Simulation summary

[PBEsol ΔSCF on r2SCAN+rVV10 geometries] bare Al(111), N atom (bonded to 2 C and Si, and to Al of the surface) of intact adsorbed SiMe2(NMe2)2, coverage 0.91 per nm² (remark: not checked against measurements; the hole is probably overscreened in this small cell): work-function-corrected N 1s BE shift (adsorbate-free surface Φ added) relative to N bonded to 2 C and Si in gas-phase Me2Si(NMe2)2 = 0.41 eV
[PBEsol ΔSCF on r2SCAN+rVV10 geometries] uncovered (110) face of tungsten, N atom (in C6H14N; bonded to 2 C, and to 2 W of the surface) of the adsorbed product of the step SiH3(NiPr2) → SiH3* + NiPr2*, adsorbate coverage of 0.88 per nm² (remark: not checked against measurements; the product may have lower forms): ΔBE(N 1s) vs. N bonded to 2 C and Si in SiH3(NiPr2)(g) (adsorbate-free surface work function added) = -0.35 eV
[r2SCAN ΔSCF on r2SCAN+rVV10 geometries] Si0.5Ge0.5(100) surface with OH bound to the Si atom and H to the Ge atom of each dimer, on alternating sides of the row, N atom (in C8H26N4Sn; bonded to H, 2 C and Sn; donating an H bond to O; N-C 1.47 Å, N-Sn 2.44 Å) of reacted Sn(NMe2)4 (turned into C8H26N4Sn (with H2 from the slab, on Ge)), adsorbate coverage of 0.82 per nm² (remark: not checked against measurements; one random arrangement of the alloy; other products may be lower): N 1s CLS w.r.t. N coordinated to 2 C and 1 Sn in a free Sn(NMe2)4 molecule = 0.96 eV, N 1s BE shift (initial-state only, vs. N bound to 2 C and Sn in TDMASn gas) = 1.94 eV, ΔE_FS(N 1s) relative to N bonded to 2 C and Sn in gaseous Sn(NMe2)4 = -0.98 eV
[r2SCAN ΔSCF on r2SCAN+rVV10 geometries] hydroxylated α-cristobalite SiO2(101) (single silanols, 4.9 OH/nm²), N atom (in C12H33N4Ti; bonded to 2 C and Ti; N-C 1.45 to 1.46 Å, N-Ti 1.98 Å) of reacted Ti(NEtMe)4 (turned into C12H33N4Ti (with H from the slab, on O)), adsorbate coverage of 0.61 per nm² (remark: not checked against measurements; other products may be lower): core-level N 1s binding-energy shift (relative to N bonded to 2 C and Ti in gaseous Ti(NEtMe)4) = 0.02 eV, initial-state part of the N 1s shift (relative to N bonded to 2 C and Ti in gaseous Ti(NEtMe)4) = 0.62 eV
[PBEsol ΔSCF on HSE06 geometries] SiO2 on Si3N4, N atom (bonded to 3 Si at 1.71 to 1.78 Å; 3.2 Å from the defect's centre; 0.8 Å into the amorphous SiO2 from the interface) at an N vacancy with added Cl (charge 0; 1.9 Å into the amorphous SiO2 from the interface) in a stack (remark: atoms' shifts narrowly missed their lab check; one small model of the interface; atoms move off their sites; includes this model's interface dipole): N 1s binding energy shift relative to the average inside the defect-free amorphous Si3N4 = 1.51 eV, ΔE_init(N 1s) relative to the mean binding energy inside defect-free a-Si3N4 = 1.28 eV, final-state contribution to the N 1s core-level shift relative to the mean line inside defect-free amorphous Si3N4 = 0.23 eV
[PBEsol ΔSCF on HSE06 geometries] SiO2/Al0.25Ga0.75N system (polar Al0.25Ga0.75N orientations), N atom (bonded to 1 Si at 1.78 Å, 1 Al at 1.99 Å and 2 Ga at 2.01 to 2.02 Å; bonded to the added Si; 1.3 Å into the Al0.25Ga0.75N from the interface at the metal face (0001) of Al0.25Ga0.75N) at a Ga dangling bond (backed by three N) with Si in place of the Ga (charge +1; spin moment 1 μB; 0.8 Å into the Al0.25Ga0.75N from the interface at the metal face (0001) of Al0.25Ga0.75N) in a stack (remark: atoms' shifts narrowly missed their lab check; one small model of the interface; the mean of any spin-split line): N 1s BE shift (reference: mean line position inside defect-free Al0.25Ga0.75N) = 0.90 eV
[HSE06 ΔSCF] Al2O3 on (0001)-oriented GaN, N atom (bonded to 4 Ga at 1.89 to 1.96 Å; 3.4 Å from the defect's centre; 1.6 Å into the GaN from the interface at the Ga face (0001) of GaN) at an N vacancy with added F (charge 0; 0.4 Å into the GaN from the interface at the Ga face (0001) of GaN) in a stack (remark: atoms' shifts narrowly missed their lab check; one small model of the interface; the glass has partly ordered): E_B(N 1s, with defect) − E_B(N 1s, same atom without defect) = 0.28 eV
[PBEsol ΔSCF on r2SCAN+rVV10 geometries] β-Si3N4(0001) surface with 6.0 NH2 and 6.0 NH groups per nm², N atom (in H5N2Si; bonded to H, N and Si; accepting an H bond from N) of the adsorbed product of the step N-SiH2Cl* + N2H4 → N-SiH2(NHNH2)* + HCl (earlier: SiH2Cl2 binds at N-H and loses Cl as HCl), adsorbate coverage of 0.67 per nm² (remark: not checked against measurements; the product may have lower forms): N 1s core-level shift with respect to N bound to 2 H and another N in gaseous N2H4 = -2.44 eV
[HSE06 ΔSCF on r2SCAN+rVV10 geometries] pristine monoclinic HfO2(-111), N atom (in C4H12HfN2; bonded to 2 C and Hf, and to Hf of the surface) of the adsorbed product of the step Hf(NMe2)3* → Hf(NMe2)2* + NMe2* (earlier: Hf(NMe2)4 dissociates at its bond to NMe2), adsorbate coverage of 0.76 per nm² (remark: not checked against measurements; the product may have lower forms): N 1s core-level shift with respect to N bound to 2 C and Hf in gas-phase Hf(NMe2)4 = 0.29 eV
[PBEsol ΔSCF on r2SCAN+rVV10 geometries] bare bixbyite In2O3(111), N atom (bonded to 2 H and C, and to In of the surface; donating an H bond to O) of intact adsorbed aniline, coverage 0.56 per nm² (remark: not checked against measurements): ΔBE(N 1s) vs. N bonded to 2 H and C in C6H5NH2(g) = 0.08 eV
[r2SCAN ΔSCF on r2SCAN+rVV10 geometries] TaN(100) (cubic, clean, distorted), N atom (bonded to N, and to 2 Ta of the surface) of intact adsorbed N2, adsorbate coverage of 0.65 per nm² (remark: not checked against measurements; the thin slab distorts; the surface is metastable, as it has a lower form; the slab is probably too thin, so it may be 0.4 eV off): N 1s XPS BE shift (ref. N bonded to N in N2 gas, adsorbate-free surface WF added) = -7.81 eV, nitrogen 1s binding energy shift excluding final-state relaxation (measured from N bonded to one neighbouring N in N2 vapour, aligned to the vacuum level by adding the adsorbate-free work function) = -1.08 eV, final-state contribution ΔE_final to the N 1s BE shift from N bonded to a neighboring N in gaseous N2 (vacuum-referenced by adding the adsorbate-free surface's work function) = -6.73 eV
[HSE06 ΔSCF on r2SCAN geometries] zincblende boron nitride, H–vacancy complex (H_{i}–Vac_{N}), charge +2, atom: N with 4 B at 1.48 to 1.62 Å, 2.5 Å from the defect (remark: such values missed their lab check; the H fills the vacancy): N 1s core-level shift relative to the perfect crystal = 1.61 eV
[PBEsol ΔSCF on r2SCAN+rVV10 geometries] bare Si(100), with buckled dimers (p(2×2)), N atom (in C2H6N; bonded to 2 C, and to Si of the surface) of the adsorbed product of the step HfCp(NMe2)3 → Hf(C5H5)(NMe2)2* + NMe2*, coverage 0.85 per nm² (remark: not checked against measurements; the product may have lower forms): N 1s binding-energy shift relative to gas-phase HfCp(NMe2)3 (N bonded to 2 C and Hf), averaged over 3 atoms of this kind = 0.14 eV
[HSE06 ΔSCF on r2SCAN+rVV10 geometries] pristine AlN (10-10) facet, N atom (in C2H6N; bonded to 2 C, and to Al of the surface) of reacted HfCp(NMe2)3 (split into C9H17HfN2 (on Al and N) and C2H6N (on Al)), adsorbate coverage of 0.59 per nm² (remark: not checked against measurements; other products may be lower): N 1s binding-energy shift relative to gas-phase HfCp(NMe2)3 (N bonded to 2 C and Hf), averaged over 3 atoms of this kind = -0.62 eV
[r2SCAN ΔSCF] wurtzite gallium nitride, Li–Li complex (Li_{i}–Li_{Ga}), charge -1, atom: N with 3 Ga at 1.90 to 1.92 Å and 2 Li at 1.90 to 2.23 Å, 1.9 Å from the defect (remark: such values missed their lab check): N 1s core-level shift relative to the perfect crystal = -1.06 eV, initial-state term of ΔE_B(N 1s) (defective minus perfect crystal) = -1.15 eV, ΔE_B(N 1s) due to final-state effects (vs. the pristine host) = 0.09 eV
[RPBE ΔSCF on r2SCAN+rVV10 geometries] uncovered (111) face of copper, N atom (bonded to 2 C and Zr; N-C 1.45 to 1.46 Å, N-Zr 2.08 Å) of intact adsorbed Zr(NEtMe)4, adsorbate coverage of 0.67 per nm² (remark: not checked against measurements; the hole is probably overscreened in this small cell; a charge-transfer final state, so the main line may lie higher): core-level N 1s binding-energy shift (relative to N bonded to 2 C and Zr in gaseous Zr(NEtMe)4, after adding the adsorbate-free surface's work function) = -0.11 eV
[r2SCAN ΔSCF on r2SCAN+rVV10 geometries] hydroxylated h-La2O3(0001) with 10.0 OH nm⁻², N atom (in C6H18N3Ta; bonded to 2 C and Ta; N-C 1.44 Å, N-Ta 2.08 Å; one of 2 alike) of the adsorbed product of the step O-H* + O-Ta(NMe2)4* → (O)2Ta(NMe2)3* + HNMe2 (earlier: Ta(NMe2)5 binds at O-H and loses NMe2 as HNMe2), adsorbate coverage of 0.83 per nm² (remark: not checked against measurements; one of several forms of this termination; the surface is metastable, as it has a lower form; the product may have lower forms; a little less sure, as it converged slowly): N 1s core-level shift vs. N bonded to 2 C and Ta in gas-phase Ta(NMe2)5, averaged over 5 such atoms = -2.13 eV, final-state contribution to the N 1s core-level shift vs. N bonded to 2 C and Ta in gas-phase Ta(NMe2)5, averaged over 5 such atoms = -0.75 eV
[HSE06 ΔSCF on r2SCAN+rVV10 geometries] SH- and H-passivated Ge(100)-2×1 (one of each per dimer, SH lining one side of the row and H the other), N atom (in C6H18HfN3; bonded to 2 C and Hf; one of 3 alike) of the adsorbed product of the step S-H* + Hf(NMe2)4 → S-Hf(NMe2)3* + HNMe2, adsorbate coverage of 0.78 per nm² (remark: not checked against measurements; the product may have lower forms): N 1s core-level shift with respect to N bound to 2 C and Hf in gas-phase Hf(NMe2)4 = -0.08 eV
[r2SCAN ΔSCF on HSE06 geometries] coherently strained Al0.25Ga0.75N on GaN(0001), N atom (bonded to 4 Ga at 1.95 to 2.08 Å; 3.0 Å from the defect's centre; 6.2 Å into the GaN from the interface at the N face (000-1) of GaN) at an N vacancy (charge -1; 6.2 Å into the GaN from the interface at the N face (000-1) of GaN) in a stack (remark: atoms' shifts narrowly missed their lab check; one small model of the interface; the alloy is an ordered stand-in): N 1s BE shift (reference: mean line position inside defect-free GaN) = -0.41 eV
[PBEsol ΔSCF on HSE06 geometries] Al2SiO5 on GaN(0001), N atom (bonded to 1 Si at 1.70 Å and 3 Ga at 2.02 to 2.08 Å; bonded to the added Si; 1.5 Å into the GaN from the interface at the Ga face (0001) of GaN) at a Ga dangling bond (backed by three N) with Si in place of the Ga (charge +2; 1.4 Å into the GaN from the interface at the Ga face (0001) of GaN) in a stack (remark: atoms' shifts narrowly missed their lab check; one small model of the interface): N 1s BE shift (reference: mean line position inside defect-free GaN) = 1.59 eV, ΔE_init(N 1s) relative to the mean binding energy inside defect-free GaN = 1.44 eV, N 1s final-state shift vs. the average peak position in the interior of the pristine GaN = 0.15 eV
[PBEsol ΔSCF on r2SCAN+rVV10 geometries] amorphous Al2O3 surface with OH at an areal density of 7.2 nm⁻², N atom (bonded to 2 C and W, and to Al of the surface) of intact adsorbed W(NtBu)2(NMe2)2, adsorbate coverage of 0.45 per nm² (remark: not checked against measurements; one small patch, and a learned potential made the glass; the surface is metastable, as it has a lower form; at best metastable, as a reacted form is lower): ΔBE N 1s (ref. N bonded to 2 C and W in gaseous W(NtBu)2(NMe2)2) = 0.21 eV
[HSE06 ΔSCF on r2SCAN+rVV10 geometries] bare rutile TiO2(110), N atom (in H3N2; bonded to H and N, and to Ti of the surface; accepting an H bond from O) of the adsorbed product of the step N2H4 → NHNH2* + H* (N2H4 dissociates at a bond to H), coverage 0.87 per nm² (remark: not checked against measurements; the product may have lower forms): N 1s core-level shift with respect to N bound to 2 H and another N in gaseous N2H4 = -1.61 eV